crystal & symmetry & theory & result \\
\hline
ordered Sn$_{0.25}$Ge$_{0.5}$Si$_{0.25}$ & I$\bar{4}$2d, #122 & hybrid DFT (HSE06) & volume 25 Å³ per atom \\
(010)-oriented TaTi$_3$C surface & C2/m, #12 & BEEF-vdW, on RPBE's structures & adsorption energy of Cl by BEEF-vdW -2.63 eV \\
In31AlN32 & Pm-3m & r2SCANh & net magnetic moment 0.0 μB per atom \\
dysprosium orthoferrite (DyFeO$_3$) & Pnma, #62 & r2SCAN+U & bulk modulus 197 GPa \\